Simulation summary

At the RPBE level, cubic Na2WO4 shows a calculated min. direct gap of 4.98 eV.